First-principles data

Ca3MgSe4 (space group Pm-3m, cubic) | PBEsol | polycrystalline P-wave velocity 5.077 km s⁻¹ | aggregate shear-wave velocity V_S 3.001 km s⁻¹ | Debye temperature Θ_D from the average sound velocity 342.0 K
K5RbOTe2 (space group I4mm, tetragonal) | PBEsol | polycrystalline P-wave velocity 2.910 km s⁻¹ | aggregate shear-wave velocity V_S 1.715 km s⁻¹ | Debye temperature Θ_D from the average sound velocity 175.6 K
Sn2SiGeSe6 (space group R3, rhombohedral) | PBEsol | polycrystalline P-wave velocity 3.580 km s⁻¹ | aggregate shear-wave velocity V_S 1.700 km s⁻¹ | Debye temperature Θ_D from the average sound velocity 197.1 K
Ti2NbCu (space group Fm-3m, cubic) | SevenNet-0 (machine-learned potential) | polycrystalline P-wave velocity 4.715 km s⁻¹ | aggregate shear-wave velocity V_S 1.225 km s⁻¹ | Debye temperature Θ_D from the average sound velocity 165.5 K
In4Ga2AlAsSb6 (space group Cm, monoclinic) | PET-MAD-S 1.6 (machine-learned potential) | polycrystalline P-wave velocity 3.818 km s⁻¹ | aggregate shear-wave velocity V_S 2.119 km s⁻¹ | Debye temperature Θ_D from the average sound velocity 223.0 K
LaNi4Ga (space group Cmmm, orthorhombic) | PBEsol | polycrystalline P-wave velocity 5.132 km s⁻¹ | aggregate shear-wave velocity V_S 2.680 km s⁻¹ | Debye temperature Θ_D from the average sound velocity 368.0 K
MgCd3Se2S2 (space group Cmm2, orthorhombic) | PBEsol | polycrystalline P-wave velocity 4.045 km s⁻¹ | aggregate shear-wave velocity V_S 1.859 km s⁻¹ | Debye temperature Θ_D from the average sound velocity 211.0 K
NbAg3Au (space group Cm, monoclinic) | PBEsol | polycrystalline P-wave velocity 4.105 km s⁻¹ | aggregate shear-wave velocity V_S 1.788 km s⁻¹ | Debye temperature Θ_D from the average sound velocity 234.9 K
Al2In2P3Sb (space group Pmm2) | LDA | polycrystalline P-wave velocity 5.243 km s⁻¹ | aggregate shear-wave velocity V_S 2.861 km s⁻¹ | Debye temperature Θ_D from the average sound velocity 328.9 K
In3AlAs2SbP (space group Cm) | PET-OMAD-S (machine-learned potential) | polycrystalline P-wave velocity 4.201 km s⁻¹ | aggregate shear-wave velocity V_S 2.243 km s⁻¹ | Debye temperature Θ_D from the average sound velocity 247.0 K
InP (space group P4_2/mnm, tetragonal) | r2SCAN | polycrystalline P-wave velocity 4.600 km s⁻¹ | aggregate shear-wave velocity V_S 2.304 km s⁻¹ | Debye temperature Θ_D from the average sound velocity 256.1 K; vs observed: InP (F-43m): transverse speed of sound = 3.1 km/s, Debye temperature = 425 K; InP (zincblende, F-43m): longitudinal speed of sound = 5.13 km/s (300 K)
Ta3AgAu2 (space group C2/m, monoclinic) | PBEsol | polycrystalline P-wave velocity 4.240 km s⁻¹ | aggregate shear-wave velocity V_S 2.109 km s⁻¹ | Debye temperature Θ_D from the average sound velocity 274.4 K
Ti2GaN (space group R-3m) | PBEsol | polycrystalline P-wave velocity 7.208 km s⁻¹ | aggregate shear-wave velocity V_S 4.199 km s⁻¹ | Debye temperature Θ_D from the average sound velocity 594.5 K
PtCu2Al2 (space group Cm, monoclinic) | PBEsol | polycrystalline P-wave velocity 5.127 km s⁻¹ | aggregate shear-wave velocity V_S 2.586 km s⁻¹ | Debye temperature Θ_D from the average sound velocity 365.2 K
ZrMnCoGe (space group F-43m) | GAM | polycrystalline P-wave velocity 6.203 km s⁻¹ | aggregate shear-wave velocity V_S 3.597 km s⁻¹ | Debye temperature Θ_D from the average sound velocity 498.1 K
Hf2AuB2 (space group Cmmm, orthorhombic) | PBEsol | polycrystalline P-wave velocity 4.654 km s⁻¹ | aggregate shear-wave velocity V_S 2.507 km s⁻¹ | Debye temperature Θ_D from the average sound velocity 350.4 K